Calculated properties

With RPBE//rev-vdW-DF2, we obtain for atomic H on mixed-terminated (Co/Si) CoSi(100) pre-dosed with 15.4 H per nm² (simulation cell of 1.56 nm² in the surface plane) (remark: the same calculation in rev-vdW-DF2 missed its lab check on clean surfaces; the clean surface's cell may differ in width) a ΔΔE_ads vs. clean surface (positive = weaker binding) of 0.26 eV.

With PBE0-D3(BJ) on r2SCAN+rVV10 geometries, we obtain for one Xe atom in non-crystalline SiBCN with 8 atom % H (represented by Si28B24N54C8H10) (at one cell's bottleneck, in a ring of 8 Si, 3 B and 11 N atoms, centred 1.71 Å from the nearest atom of the undisturbed glass, closest contact Xe to H 2.51 Å) (remark: not checked against measurements; the glass is a bond-switching model; counted from a lower form of the glass) a migration energy E_m (deepest site to the peak of the lowest-barrier path across the glass) of 3.31 eV.

Calculations on the N-Na pair (N_O–Na_Zn) in ZnO (charge +4, C1 symmetry, local vibrational mode: the highest of 5 found about its light atoms, mainly a stretch of O-N) with PBEsol at r2SCAN's lattice (remark: its lab check passed, but had no case like this; further local modes may be missing) yield a vibrational frequency in the harmonic approximation of 1332 1/cm.

Calculations on a ZrS2-supported ZrSSe layer (S-Zr-Se bottom to top) in AbC AbC registry (sites labeled bottom to top, uppercase for anions and lowercase for cations, strained to the same lattice parameter) with HSE06 on r2SCAN+rVV10 geometries (remark: not checked against measurements) yield a computed band gap E_g of 1.29 eV.

Calculations on the reaction GeH3CH3(g) → GeH2CH3* + H* (dissociative adsorption; GeH2CH3 goes to the Si rest atom and H to the Si adatom) at an adatom and the nearest rest atom (bare Si and bare Si) on clean Si(111)-(2×2) with adatoms (1.54 nm² slab cell) with transition-state theory on RPBE//r2SCAN+rVV10 (remark: r2SCAN+rVV10 missed its lab check on barriers) yield a decadic logarithm of the rate per available site in 1/s, from the gas phase over the barrier, at 1 Torr and 400 °C of -5.0, a decadic logarithm of the rate per available site in 1/s, from the gas phase over the barrier, at 1 Torr and 600 °C of -3.4, a decadic logarithm of the rate per available site in 1/s, from the gas phase over the barrier, at 1 Torr and 800 °C of -2.2 and a decadic logarithm of the rate per available site in 1/s, from the gas phase over the barrier, at 1 Torr and 1000 °C of -1.5.

With DFT-r2SCAN, we obtain for In2O3 (Ia-3) with Cl on 1.04% of the O sites (4.8×10²⁰ cm⁻³) (periodic array of neutral dopants, at the undoped r2SCAN lattice, no spin-orbit coupling) (remark: not checked against measurements) a zone-folding-corrected Fermi velocity ratio v_F(doped)/v_F(undoped band) of 1, a Bloch spectral weight of the unfolded band at the Fermi level E_F of 99 %, a Cl band character at E_F of 0.4 % and a site-projected band weight at the Fermi surface (replaced atom, before doping) of 0.4 %.

Calculations on the vapor-phase ligand metathesis of BHCl2 with SiH4 giving BH2Cl and SiH3Cl with PBE0-D3(BJ)//ωB97X-D3(BJ) (remark: not checked against measurements) yield a reaction enthalpy ΔH_r (298 K) of 6.2 kJ mol⁻¹.

Calculations on the reactant complex of the gas-phase ligand exchange Hf(N(CH3)2)3Cp + AlH3 → HfH(N(CH3)2)3 + AlH2Cp (spin multiplicity 1) with PW6B95-D3(BJ)//ωB97X-D3(BJ) (remark: not checked against measurements) yield a ΔH(298 K) relative to separated reactants of -170.1 kJ mol⁻¹.